Simulation summary

We ran GGA-PBEsol on SnGeSi4C4 (Cm) (-1.2% biaxial strain in the (010) plane) and found that its calculated VBM–CBM gap is 0.0 eV.
When Cu3As2O8 (P-1) (-2.25% uniaxial strain along [100]) is calculated with r2SCAN+rVV10 (remark: not the ground state), the maximum local spin moment is 0.721 Bohr magnetons.
We ran PBEsol+DMFT on MnPt2Co3 (C2/m) (+1.5% uniaxial strain along [010]) and found that its largest lasting magnetic moment of any d shell in the paramagnetic regime is 3.260 Bohr magnetons and its largest instantaneous d-shell moment m_inst is 3.506 Bohr magnetons.
We ran GGA-PBEsol on InGaN2 (P-3m1) and found that its mass per unit volume is 6.760 g cm⁻³, its mean nearest-neighbor separation is 2.068 angstrom, its lattice parameter a is 3.581 angstrom, its length of lattice vector c is 9.402 angstrom and its average distance from the Ga site to its 5 nearest neighbors is 2.120 angstrom.
When PdPtNi4B2 (Amm2) (+1.6% biaxial strain in the (001) plane, other dimensions held) is calculated with r2SCAN+rVV10, the DOS within ~0.2 eV of EF is 0.653 states/eV per atom, the strain energy is 8.407 meV/atom and the avg. in-plane stress (+ = tension) is 7.934 GPa.
When Pt4Pd4Ga (I4/mmm) is calculated with MACE-MPA-0 (machine-learned potential) (remark: without LO-TO splitting), the maximum zone-center phonon frequency (no LO-TO splitting) is 192 cm⁻¹.
When TaMo2Pt2Al4 (C222) (at 4 GPa) is calculated with optPBE-vdW, the DOS within ~0.2 eV of EF is 0.778 states/eV per atom.
We ran GGA-PBEsol on HfTiRhAg3 (P4mm) and found that its reflectance at 589 nm is 51.94 %, its extinction coefficient κ (λ = 589 nm) is 2.993 and its extinction coefficient κ (λ = 193 nm) is 2.317.
When MnCu4S5 (I-4) is calculated with GGA-PBEsol (remark: doubtful: the smearing may have much effect on the result), the total magnetic moment per atom is 0.1 μB/atom.
When Mg2CdZn4O7 (R3m) (-4.5% uniaxial strain along [0001]) is calculated with r²SCAN, the hole effective mass (harmonic mean over directions) is 0.753 m0, the strain energy is 14.21 meV/atom and the uniaxial stress (tension positive) is -7.729 GPa.
We ran M11 on TeO2 (P42/mbc) and found that its calculated VBM–CBM gap is 10.4 eV. Experimentally, TeO2 (amorphous) has an optical gap of 3.79 eV (bulk glass).
We ran r²SCAN on HfNb2WO10 (P4) (at 10 GPa) and found that its optical absorption threshold at 10 per micron is 3.991 eV, its reflectance at 589 nm is 17.24 %, its refractive index at 589 nm is 2.420, its extinction coefficient κ (λ = 589 nm) is 0.000, its refractive index at 193 nm is 2.073 and its extinction coefficient κ (λ = 193 nm) is 1.437.